Simulation summary

compound, space group, system, functional, remark, result
ferroelectric orthorhombic hafnia, -, "pair made of tantalum substituting for hafnium and yttrium substituting for hafnium, lowest-energy configuration for each charge state", hybrid DFT (HSE06), the supercell may bias an open shell's anisotropy; not checked against measurements, "ΔE_form at ε_vol = -1.5% (hydrostatic), q = -1, EF at VBM 124 meV; ΔE_form at ε_vol = +1.5% (hydrostatic), q = -1, EF at VBM -115 meV; formation energy at -2% (001) biaxial strain relative to the unstrained crystal, charge state -1, Fermi level at the valence band maximum 161 meV; formation energy at +2% (001) biaxial strain relative to the unstrained crystal, charge state -1, Fermi level at the valence band maximum -171 meV; strain-induced shift in formation energy for charge state q = -1 with EF at the valence band maximum, uniaxial stress along [100], ε = -1% -6 meV; strain-induced shift in formation energy for charge state q = -1 with EF at the valence band maximum, uniaxial stress along [100], ε = +1% 6 meV"
a Si vacancy with added H near the interface of HfO2/SiO2 on Si0.75Ge0.25(001) strained to Si, -, "3.1 Å into the Si0.75Ge0.25 from interface 1, the upper (001) face of Si0.75Ge0.25 against SiO2", hybrid DFT (HSE06), one site in one model; the defect moves or rebonds away from this site; not checked against measurements, "H binding energy, interstitial reference 6.6 Å into the Si₀.₇₅Ge₀.₂₅ (positive = bound), EF at the Si₀.₇₅Ge₀.₂₅ midgap 2.34 eV; energy to release H into an interstitial site 6.6 Å into Si₀.₇₅Ge₀.₂₅, Fermi level at the Si₀.₇₅Ge₀.₂₅ conduction-band minimum 1.51 eV"
bond cleavage in CH₃CH₂OH* yielding CH₃CH₂O* and H* on the (111) facet of Rh after preadsorption of 1.9 C5H4Et per nm², -, slab area 1.57 × 10⁻¹⁴ cm² per cell, RPBE//rev-vdW-DF2, any barrier to entering the layer is left out, transition-state energy referenced to the vapor-phase reactant 1.06 eV
amorphous In-Ga oxide (In:Ga = 2:1), -, "H atom (of a hydroxyl; nearest O at 0.970 and 2.38 Å; its O has Ga at 2.00 Å (which has 5 O), In at 2.30 Å (6 O), In at 2.50 Å (5 O)) at interstitial H (charge -1; as a hydroxyl; nearest metals Ga at 2.4 Å, In at 2.7 Å, In at 2.8 Å, Ga at 2.8 Å and In at 3.0 Å)", HSE06 on r2SCAN geometries, "such values missed their lab check, which had only other elements; a learned potential made the glass; it may ionize in a larger cell; metals trap two of the electrons, and in HSE06 such forms are almost never as stable as charge +1", electric quadrupole coupling constant C_Q of the ²H nucleus 0.294 MHz; asymmetry parameter η of the electric field gradient tensor 0.03
"bond-breaking attack by aqueous HF₂⁻, with NH₄⁺ present, on the Si–O bond of the low-k SiOCH model cluster Si(CH₃)₂(OH)–OSiH₃", -, "extra explicit H2O: 3, etchant: 1 mol/L, preassociated, mechanism: associative", PBE0-D3(BJ)/SMD//B3LYP-D4, this method missed its lab check, "largest free energy barrier at 25 °C measured from the reactants or any preceding minimum 75.2 kJ mol⁻¹; log₁₀(k_TST/s⁻¹) per bond (25 °C, [preassociated etchant] = 1 M) -0.4"
InAlP2, P-4m2, Te on P's site, DD-RSH-CAM, a further charge may be stable; this method missed its lab check, upper limit of the stable charge-state range 1 e; lowest charge state that is stable 0.00 e
Ti(N(CH₃)₂)4(ads) → Ti(N(CH₃)₂)3(ads) + N(CH₃)₂(ads) on C54-TiSi₂(111) (Si termination) precovered with 5.5 I atoms per nm², -, slab area 1.82 × 10⁻¹⁴ cm² per cell, harmonic transition-state theory on optB88-vdW//rev-vdW-DF2, "the same calculation in rev-vdW-DF2 missed its lab check on clean surfaces' barriers; the barrier may be too high, as the path starts above the reactants' lowest state; the layer rearranges into a higher form than its reference, and a lower one may exist; any barrier to entering the layer is left out; may be too fast, as any rise to the separated fragments isn't counted", "common logarithm of the reaction probability per surface collision from the gas phase at 300 °C, layer blocking not included -4.1"
OH-terminated anatase TiO₂(001) (4.7 terminal OH nm⁻²), -, "N atom (in C10H31N5Ta; bonded to H, 2 C and Ta) of reacted Ta(NMe2)5 (turned into C10H31N5Ta (with H from the slab, on O)), areal coverage of 0.78 per square nanometer", HSE06 ΔSCF on r2SCAN+rVV10 geometries, not checked against measurements; the real surface's full reconstruction is left out; other products may be lower, "nitrogen 1s core-level binding-energy shift relative to N bonded to 2 C and Ta in gaseous Ta[N(CH3)2]5, mean of 5 atoms of this kind 2.06 eV"
the gas-phase dissociative ionization e⁻ + S(NHMe)(NEtMe) → S(NHMe) + NEtMe⁺ (rearranged) + 2 e⁻, -, -, PBE0-D3(BJ)//ωB97X-D3(BJ), not checked against measurements, thermodynamic threshold (T = 0 K) 7.28 eV
F-terminated bixbyite In₂O₃(111) (3.4 F nm⁻²), -, "ligand transfer F* + HBr → Br* + HF, which hands Br to a top In atom (originally bonded to 3 O and 3 F), periodic surface cell, 1.78 nm² in area", rev-vdW-DF2//r2SCAN+rVV10, r2SCAN+rVV10 missed its lab check on barriers; a barrierless path may exist; the reagent may bind far more strongly at the surface's O, activation barrier relative to the adsorbed state 0.42 eV
first intermediate in the aqueous cleavage of the Ge-O bond of Ge(OH)3-OSiH3 (a cluster model of SiGe's oxide) by HF, -, "2 further explicit waters, etchant at 1 mol/L, associative path; at this point: adduct", ωB97M-V/SMD//B3LYP-D4, -, Wiberg bond index (WBI) for the Ge-O bond to the departing group 0.51; central Ge atomic charge (IAO) 1.76 e; IAO atomic charge on the departing O atom -0.95 e; Wiberg index of the Ge–F bond just formed 0.48
Cl-terminated Ge(100)-(2×1) (one Cl per dimer atom), -, "recoil ejection of GeCl from the surface, kick 50° from the outward normal at a random open azimuth to the whole GeCl group, which has 3 Ge-Ge bonds to the surface and whose Ge lies 2.03 Å below the highest atom, 1.28 nm² cell at 0 K", PBEsol on r2SCAN geometries, the same calculation in r2SCAN missed its lab check on differences between elements' cohesive energies, energy cost of removing a neutral GeCl group with both fragment and surface held rigid 4.69 eV
polar orthorhombic (Pca21) Hf₀.₅Zr₀.₅O₂ with Ca on 6.25% of the cation sites and compensating vacancies on 3.12% of the O sites, -, "(111)-oriented film at 0% epitaxial strain, biaxial, one Hf₁₅Zr₁₅Ca₂O₆₂ special quasirandom structure, uniform switching through the Pbcm phase, oxygen ions passing through the cation planes", DFT (PBEsol), the same calculation in r2SCAN+rVV10 missed its lab check; real films switch at far lower fields, "intrinsic switching field from the maximum slope of the energy path, forward 18.8 MV/cm; backward intrinsic coercive field (maximum-slope estimate from the switching path) 18.1 MV/cm"
4H-silicon carbide, -, "aluminum substituting for carbon, quasi-cubic C site, spin moment 0 μB in charge state +5 and 1 μB in charge state +4", hybrid DFT (HSE06), "it has rearranged away from the named sites; an unsure charge correction; such barriers missed their lab check, and real ones can be far lower", classical barrier for hole capture at charge state +4 (configuration-coordinate diagram) 0.09 eV; Marcus activation energy for hole capture by the defect in charge state +4 0.09 eV
exchange reaction Sc(C₂H₅)₂Br(g) + Zn(C₂H₅)₂(g) → Sc(C₂H₅)₃(g) + Zn(C₂H₅)Br(g), -, -, ωB97X-D3(BJ), -, length of the reacting Sc–Br bond in the first reactant 2.49 angstrom; Mayer bond order in reactant 1 of the Sc–Br bond involved in the reaction 0.93; q_Hirshfeld(Sc) in the first reactant 0.52 e; reacting Zn-C bond distance in reactant 2 1.96 angstrom; Mayer bond order of the second reactant's reacting zinc–carbon bond 0.97; q_Hirshfeld(Zn) in reactant 2 0.48 e
outward diffusion of O at the Ru(10-11) surface, -, "the most weakly bound atom of an adsorbed layer of 10.6 O atoms/nm² (7 per cell), with the others left on the surface, from its most stable site up to 2.15 Å deep to that on the surface", r2SCAN+rVV10 on rescaled rev-vdW-DF2 geometries, not checked against measurements; a host atom moved far off its site, overall energy barrier without zero-point correction 0.38 eV